Task: estimate the r2SCAN+rVV10 result for monoclinic Ba2TmCl7 [P21/c].
Answer: density 4.23 g/cm³ and energy above competing phases -12 meV/atom